transition-state theory on optB88-vdW//r2SCAN+rVV10 gives the reaction O-[C3H9Si]* + Mo(NtBu)2(NMe2)2 → O-Mo(NtBu)2(NMe2)* + [C3H9Si]NMe2 (Mo(NtBu)2(NMe2)2 = bis(tert-butylimido)bis(dimethylamido)molybdenum) at a full inhibitor layer of (dimethylamino)trimethylsilane (bound by SiMe3(NMe2) + H* → SiC3H9* + C2H7N; 2.8 per nm²), less one molecule per cell, on amorphous SiO2 with 4.1 OH per 100 Å² of surface (1.45 nm² periodic slab, gas held at 10 Pa) (remark: not checked against measurements; an unconfirmed saddle; one patch of a glass that a learned potential made; the slab has a lower form; with estimated vibrations) a log10(net TOF / s⁻¹) at 150 °C, without competing reactions of -20.3, a log10(net TOF / s⁻¹) at 250 °C, without competing reactions of -17.3 and a log10(net TOF / s⁻¹) at 350 °C, without competing reactions of -15.2.